formula & system & functional & remark & result \\
\hline
H2 adsorbed on the Al/Ru termination of RuAl(110) & - & rev-vdW-DF2 & this method missed its lab check & chemisorption or physisorption energy (negative if bound) -0.78 eV \\
rutile TiO2 & complex of an interstitial hydrogen atom and an aluminum-on-titanium substitution (H_i–Al_Ti), charge +1, spin 1/2, about C1 symmetry, nucleus: O with 2 Ti at 1.85 to 2.06 Å and 1 Al at 1.95 Å, 2.68 Å from the atom with the most spin & r2SCAN on HSE06 geometries & - & integrated spin magnetization in the atom's Voronoi volume 0.031 electrons \\
amorphous indium gallium zinc oxide with an atomic ratio of In:Ga:Zn = 4:1:1 & O atom (bonded to 1 In, 1 Ga and 2 Zn at 1.90 to 2.14 Å), non-defective cell, melt-quench realization 7 & DFT (r2SCAN) & such values missed their lab check; a learned potential made the glass & ¹⁷O quadrupolar coupling constant C_Q 2.94 MHz; quadrupole asymmetry parameter η 0.47 \\
surface-hydroxylated m-HfO2(-111) (2.3 OH_t and 2.3 OH_br per nm²) & surface Hf atom (bonded to 7 O; 1.5 Å below the adsorbate-free surface's top heavy atom) beside intact adsorbed WCl6, θ = 0.76 nm⁻² & HSE06 ΔSCF on r2SCAN+rVV10 geometries & its lab check passed, but had no case like this; at best metastable, as a reacted form is lower; a bond of the surface opens; less sure for a transition metal in a compound & Hf 4f7/2 core-level shift with respect to the substrate line -0.29 eV \\
GaN(10-10), with one F on each top Ga and one H on each top N & recoil ejection of GaF from the surface, kick along the outward normal to the group GaF as a whole, which has 3 Ga-N bonds to the surface and whose Ga lies 1.60 Å below the highest atom, 0.99 nm² cell at 0 K, one trajectory after a recoil of 11.17 eV & r2SCAN molecular dynamics & - & normal kinetic energy of GaF at 155.8 fs 0.81 eV \\
pristine AlN(10-10) surface & reaction Si2Cl6 → SiCl3* + SiCl3* (dissociative adsorption; SiCl3 = trichlorosilyl), 0.93 nm² surface cell & r2SCAN+rVV10 & not checked against measurements & overall reaction energy, from the separated reactants to the product -3.31 eV \\
dissociation of adsorbed MoO2Cl2 into adsorbed MoO2Cl and Cl on the H-covered, Si-terminated Mo3Si(110) surface (14.8 H nm⁻²) & surface cell area 1.35 nm² & harmonic transition-state theory on rev-vdW-DF2 & this method missed its lab check on clean surfaces' barriers; the layer rearranges into a higher form than its reference, and a lower one may exist; may be too fast, as any rise to the separated fragments isn't counted & log10 of the reactive sticking coefficient at 300 °C, neglecting site blocking by the layer 0.0 \\
SiH3CH3* dissociation to SiH2CH3* + H* on the (112) face of Si-terminated tetragonal MoSi2 carrying 4.0 PF3 per nm² & surface cell area 1.24 nm² & RPBE//rev-vdW-DF2 & the layer has a lower arrangement that the search missed; the surface itself rearranges; counts from the reactant's rearranged layer; the top may be too high, as its layer is in a higher form than the reactant's; the search may have missed a lower arrangement of the layer; only an estimate, as no saddle converged; it binds differently on the clean surface & difference in gas-referenced transition-state energy between the covered and clean surfaces (covered − clean) 0.65 eV \\
non-crystalline Ga-Zn oxide of metal composition Ga:Zn = 5:1 & Ga atom (with a share of the trapped electrons; neighbours O at 1.86, 1.87 and 1.94 Å; nearest metal Ga at 2.41 Å; 3.94 Å from the defect) at interstitial H (charge -1; as a hydroxyl; nearest metals Ga at 2.4 Å, Ga at 2.5 Å, Ga at 2.6 Å, Ga at 3.1 Å and Ga at 3.2 Å) & DFT (r2SCAN) & such values missed their lab check; a learned potential made the glass; metals trap two of the electrons; includes a lasting rearrangement of the glass & ⁷¹Ga quadrupolar coupling constant C_Q -18.1 MHz; quadrupole asymmetry parameter η 0.33 \\
reaction Rh(hfac)(CO)2* → Rh(CO)2* + hfac* on Rh(211) precovered with 5.6 Al per nm² & 1.78 nm² cell, hfac: hexafluoroacetylacetonate & RPBE//rev-vdW-DF2 & it may split as it lands; DFT didn't follow the whole path & transition-state energy relative to the adsorbed reactant 2.16 eV \\
glassy ZnSnO3 & reaction Sn-O + H2 → Sn-H + H-O of one molecule with one Sn-O bond, for one 2.18 Å Sn–O linkage taken as typical, its attacked Sn having 6 bonds to O and its outgoing O having 1 to Zn and 2 to Sn, at 96° and 118° to the linkage & r2SCAN+rVV10 & a learned potential made the glass; reducing the cations instead may be far more favourable; the molecule falls apart with no barrier & ZPE correction to ΔE_rxn (relative to the separated gas molecule and glass) 0.27 eV \\
α-cristobalite SiO2(101) with 4.9 single silanols per nm² & band of the O-H stretch of weakly hydrogen-bonded OH bonded to Si (4 modes per cell) at the reacting site after the step O-H* + MoOCl4 → O-MoOCl3* + HCl, 1.6 nm² cell & DFT (PBEsol) & not checked against measurements; the product may have lower forms; rough, from few k-points & integrated IR absorption intensity per cell, summed over both in-plane polarisations 1200 km/mol \\
substitutional F at the O site in a-InGaZnO with In:Ga:Zn = 4:2:3 & mean value over the sites & hybrid DFT (HSE06) & a learned potential made the glass; not checked against measurements; some of the neutral vacancies are shallow in r2SCAN, and may ionise in a larger cell & Fermi level, counted upwards from the conduction band minimum, at which the ion takes two electrons and parts into a neutral O vacancy and a distant ion (charge +1) 0.66 eV \\
2-atom W nanocluster on Mo(110) with O occupying threefold hollows in a (2×1) superstructure at 50% of a monolayer & most stable structure found, including reactions with the surface & DFT (PBEsol) & the same calculation in r2SCAN+rVV10 missed its lab check; it reacts with the surface, and a lower structure may well be missing & energy gain per atom on clustering of isolated adatoms (positive if clustering is favourable) 1.11 eV; per-atom energy with the bulk metal as zero 1.36 eV; energy released per atom on forming the adsorbed cluster from free gas-phase atoms (positive if exothermic) 7.78 eV \\
solid Ga2(C2H6NO)2(Et)4 (C2H6NO has SMILES NCC[O-]) & molecular crystal, space group P21/c, 2 formula units per primitive cell, hypothetical packing copied from the Al analogue & r2SCAN-D4//rev-vdW-DF2 & the same calculation in rev-vdW-DF2 missed its lab check on differences between like compounds; melting and decomposition are ignored; this method overstates metal-organics' vapor pressures, on average over tenfold; the molecule's bonding changes as it leaves the crystal & base-10 logarithm of the vapor pressure in Pa at 25 °C -2.4; base-10 logarithm of the vapor pressure in Pa at 50 °C -0.8; base-10 logarithm of the vapor pressure in Pa at 100 °C 1.8; base-10 logarithm of the vapor pressure in Pa at 150 °C 3.7; temperature at which the vapour pressure of the solid reaches 1 Torr 382 K \\
non-crystalline InGaZnO4 formed by cooling at 270 kelvin per picosecond & O atom (bonded to 3 Zn; to 1 In and 3 Zn without the defect; 2.92 Å from the defect) at an O vacancy with one H 3.5 Å away (charge -1; as H on metal; the missing O was bonded to 1 In and 3 Zn; the metals nearest to the vacant site are In at 1.6 Å, In at 1.8 Å, Zn at 2.0 Å, Zn at 3.6 Å and In at 3.9 Å) & DFT (r2SCAN) & such values missed their lab check; a learned potential made the glass; metals trap two of the electrons, and in HSE06 such forms are almost never as stable as charge +1; includes a lasting rearrangement of the glass & ¹⁷O quadrupolar coupling constant C_Q 4.71 MHz; quadrupole asymmetry parameter η 0.65 \\